Simulation summary

Crystal, Space group, Case, Functional, Remark, Result
SiO₂/Si(110) interface, -, "O vacancy (charge 0; 5.5 Å into the amorphous SiO2 from the interface; nearest its centre are Si at 1.3 Å, Si at 1.4 Å and O at 2.4 Å) in a stack", PBEsol on HSE06 geometries, atoms' shifts narrowly missed their lab check; one small model of the interface, "initial-state O 1s binding-energy shift caused by the defect (one atom 3.2 Å from the defect's centre) 0.06 eV; initial-state O 1s binding-energy shift caused by the defect (one atom 3.5 Å from the defect's centre) 0.04 eV; initial-state Si 2p binding-energy shift caused by the defect (one atom 3.8 Å from the defect's centre, the lower in value of 2 sorts there) 0.02 eV; initial-state Si 2p binding-energy shift caused by the defect (one atom 3.8 Å from the defect's centre, the higher in value of 2 sorts there) 0.08 eV; initial-state Si 2p binding-energy shift caused by the defect (one atom 4.0 Å from the defect's centre, the lower in value of 2 sorts there) 0.03 eV; initial-state Si 2p binding-energy shift caused by the defect (mean over 2 atoms 4.0 Å from the defect's centre, the higher in value of 2 sorts there) 0.10 eV"
Hf (hafnium), P6₃/mmc, shear displacement of 1/3[1̄1̄23] across the (112̄2) slip plane, PBEsol on r2SCAN geometries, not checked against measurements, unstable stacking fault energy (relaxed only along the normal) 1245 mJ/m²
amorphous In-Ga-Zn oxide (In:Ga:Zn = 5:1:3), -, "In atom (bonded to 6 O at 2.11 to 2.34 Å), defect-free, quenched sample 4", LAK on r2SCAN geometries, "such values missed their lab check, which had only other elements; a learned potential made the glass", quadrupole coupling C_Q of ¹¹⁵In -180 MHz
"hydroxylated (101) surface of α-cristobalite SiO₂, 4.9 OH nm⁻², all single silanols", -, "reaction O-ZrCl3* + H2O + H2O → O-ZrCl2(OH)* + HCl + H2O (co-reactant's ligand exchange; following O-H* + ZrCl4 → O-ZrCl3* + HCl; the grafted Zr is bonded to one O and one OH of the surface), 1.63 nm² surface cell", r2SCAN+rVV10, -, length of the new Zr-O bond in the product 1.89 Å